Simulation summary

With GGA-PBE, we obtain for cubic perovskite strontium stannate a mean electron mass of 0.20 m_e.
With GGA-PBEsol, we obtain for Ni₂Co₅Fe₇ (space group #10) (under uniaxial strain of -1% in the [001] direction) a lattice constant a of 6.169 Å, a lattice constant b of 2.806 Å, a lattice constant c of 8.995 Å, a density of 8.701 g/cm³, a mean distance to the nearest neighbour of 2.405 Å and a shortest distance from Ni to its first shell of neighbours of 2.391 Å.
Calculations on HgNiAsBr (space group #156) with GGA-PBE yield a volume of 23.9 Å³/atom.
With SevenNet-0 (machine-learned potential), we obtain for MoTiC (space group #156) a shear modulus (Hill average) of 91.13 GPa, a Young's modulus (Hill average) of 237.7 GPa, an elastic constant C11 of 330.9 GPa, an elastic constant C12 of 118.7 GPa, an elastic constant C13 of 141.2 GPa and an elastic constant C33 of 363.4 GPa.
With GGA-PBEsol, we obtain for Al₅PAs₄ (space group #82) ((001) biaxial strain, ε = -3%) a volume of 21.7 Å³/atom.
Calculations on PbSnSiO₆ (space group #3) with HSE06@PBE yield a calculated smallest direct gap of 3.370 eV.
Calculations on HfTiSi2O8 (space group I-4m2) (-1.2% biaxial strain in the (001) plane) with GGA-PBE yield a strain normal to the (001) plane of 0.898 %.
With GGA-PBEsol, we obtain for IrRhO₄ (space group #65) (under uniaxial strain of -0.8% in the [001] direction) a density of states within about 0.2 eV of the Fermi level of 0.503 states/eV per atom, an energy relative to the unstrained cell of 0.964 meV/atom and a uniaxial stress, positive in tension of -3.685 GPa.